r²SCAN run on In₆N₂P₃Sb in Pm, neutral V_N (site 1 of 2), calculated in a cell of 24 atoms finished: density of states within about 0.4 eV of the Fermi energy = 0.157 states/eV per atom